Calculated properties

Crystal; Symmetry; Case; Functional; Remark; Result; expt.
Mg₂ZnO₃; Cc; +1.2% isotropic strain within the (001) plane; r²SCAN; without LO-TO splitting; top zone-centre optical mode 546 1/cm; -
Cs₂ZnTiTe₄; I4̄2m; -; HSE; -; computed minimum vertical band gap 2.228 eV; -
RbKAuSb; P21/m; -; PET-OMAD-S (machine-learned potential); -; "VRH shear modulus G 7.39 GPa; VRH-averaged elastic modulus E 19.36 GPa; Poisson's ratio (Voigt–Reuss–Hill average) 0.311; aggregate compressional wave velocity VP 2.243 km s⁻¹; polycrystalline shear wave velocity 1.175 km s⁻¹; Debye temperature from elastic constants 120.3 K"; -
Rb2WOCl5; I4mm; -; HSE; -; computed bandgap energy 0.00 eV; -
L12 Mn₃Ge; Pm3̄m; -; GGA-PBEsol; -; magnetic moment per atom 1.25 μB/atom; Mn3Ge (D0_22, I4/mmm): saturation moment per atom = 0.23 μB (298 K, composition Mn3.4Ge)
Ti₃TaNb₂W₃Al₃; Cmm2; -; PET-OMAD-S (machine-learned potential); -; mean atomic volume 16.2 Å^3/atom; -
GaAl₄AsSb₄; R3m; -3% isotropic strain within the (0001) plane; r²SCAN; -; computed bandgap energy 0.16 eV; -
Zr₂NiIn; P4/mmm; -; GGA-PBEsol; -; mean atomic volume 18.5 Å^3/atom; -
Sr₂HgI₄; R3̄m; -; r²SCAN; -; electron effective mass m* 0.83 m_0; -
Ti₄IrZn₃; P4/mmm; -; PET-OMat-S (machine-learned potential); -; "VRH shear modulus G 43.14 GPa; VRH-averaged elastic modulus E 116.8 GPa; second-order elastic constant C11 216.8 GPa; second-order elastic constant C12 65.16 GPa; second-order elastic constant C13 117.1 GPa; second-order elastic constant C33 159.9 GPa"; -
GaAl₃N₂As₂; Cm; -; GGA-PBEsol; -; enthalpy of formation -0.51 eV per atom; -
HfTi₂SnC₄; P3m1; -; GGA-PBEsol; -; "harmonic mean of the directional hole effective masses 0.492 m_0; VRH shear modulus G 50.36 GPa; VRH-averaged elastic modulus E 136.2 GPa; second-order elastic constant C11 247.2 GPa; second-order elastic constant C12 149.2 GPa"; -
In₃AlGa₂P₅Bi; Cm; -; MS-PBEl; doubtful: it includes the strain energy of another functional's geometry; alloy formation enthalpy from the Cm parent compounds In₃Al₃P₅Bi and In₃Ga₃P₅Bi -14.33 meV/atom; -
Sc₅Y₃N₈; P4mm; -; SG4; -; computed bandgap energy 0.00 eV; -
TlNbOBr₄; C2; at a pressure of 3 GPa; r2SCAN+rVV10; -; "distance from niobium to the furthest atom in its first coordination sphere 1.781 Å; change in cell volume -9.597 %"; -
Ag₂B₂TeS₂Se; C2; -; r²SCAN; -; "frequency of the lowest Γ-point optical mode (negative values denote imaginary frequencies) 46.70 1/cm; ⟨ε∞⟩ 8.641; direction-averaged n(0) 2.940"; -